DFT results

[PET-OMat-S (machine-learned potential)] cubic Ta₈V₃CrIr₄ (No. 221): polycrystalline shear modulus in the Voigt-Reuss-Hill approximation = 89.26 GPa, VRH Young's modulus = 238.3 GPa, elastic stiffness constant C11 = 374.1 GPa, elastic stiffness constant C12 = 173.7 GPa, elastic stiffness constant C44 = 82.59 GPa, Poisson's ratio (Voigt–Reuss–Hill average) = 0.335